DFT results

1. CuAlTe2 (#122): r²SCAN with the gap of HSE06, with independent particles highest principal refractive index at 1550 nm 2.86
2. stannite Cu2ZnSiTe4 (#121): r²SCAN with the gap of HSE06, with independent particles highest principal refractive index at 1550 nm 3.33
3. MgInGaS4 (#82): r²SCAN+rVV10 with the gap of HSE06, with independent particles highest principal refractive index at 1550 nm 2.27
4. orthorhombic ZnSiN2 (#33): r²SCAN with the gap of HSE06, with independent particles highest principal refractive index at 1550 nm 2.12
5. CuAl3As2Se2 (#115): r²SCAN with the gap of HSE06, with independent particles highest principal refractive index at 1550 nm 2.71
6. AgPt2Se2S2 (#10): r²SCAN+rVV10 with the gap of HSE06, with independent particles highest principal refractive index at 1550 nm 4.55
7. Ag2GaBS4 (#82): r²SCAN+rVV10 with the gap of HSE06, with independent particles highest principal refractive index at 1550 nm 2.56
8. ScInTe3 (Cmc21): r²SCAN with the gap of HSE06, with independent particles highest principal refractive index at 1550 nm 3.25
9. MgIn2Te4 (#82): r²SCAN+rVV10 with the gap of HSE06, with independent particles highest principal refractive index at 1550 nm 2.82
10. CuGaSiSe4 (#82): r²SCAN with the gap of HSE06, with independent particles highest principal refractive index at 1550 nm 2.68
11. YAlSe3 (#62): r²SCAN with the gap of HSE06, with independent particles highest principal refractive index at 1550 nm 3.06
12. In2Ga3As3S3 (#25): r²SCAN with the gap of HSE06, with independent particles highest principal refractive index at 1550 nm 2.84
13. LiTlSe (#129): r²SCAN+rVV10 with the gap of HSE06, with independent particles highest principal refractive index at 1550 nm 2.94
14. K4BeAs2 (#166): r²SCAN with the gap of HSE06, with independent particles highest principal refractive index at 1550 nm 2.44
15. InSbTe3 (R3m): r²SCAN+rVV10 with the gap of HSE06, with independent particles highest principal refractive index at 1550 nm 4.28
16. HgCdTeS (I212121), gap: G0W0, wavelength: 1550, height: 310: r²SCAN+rVV10 with the gap of G0W0 from r²SCAN, with independent particles highest principal refractive index at 1550 nm 3.18
17. chalcopyrite ZnSiAs2: r²SCAN+rVV10 with the gap of HSE06, with independent particles highest principal refractive index at 1550 nm 3.29
18. MgBe2P2 (#164): r²SCAN with the gap of HSE06, with independent particles highest principal refractive index at 1550 nm 3.01
19. β-Li3AsO4: r²SCAN with the gap of HSE06, with independent particles highest principal refractive index at 1550 nm 1.64
20. betaII-Li3VO4: r²SCAN with the gap of HSE06, with independent particles highest principal refractive index at 1550 nm 1.86
21. chalcopyrite BeSiAs2: r²SCAN with the gap of HSE06, with independent particles highest principal refractive index at 1550 nm 3.09
22. orthorhombic CdP2: r²SCAN with the gap of HSE06, with independent particles highest principal refractive index at 1550 nm 2.97
23. AgGaTe2 (#122): r²SCAN+rVV10 with the gap of HSE06, with independent particles highest principal refractive index at 1550 nm 3.12
24. HgCd3Te4 (I-42m): r²SCAN with the gap of HSE06, with independent particles highest principal refractive index at 1550 nm 2.95